Q: What does DFT-r2SCAN give for Ga₄SiGeTe₂ (I-4, #82)?
A: The volume is 26 Å³/atom.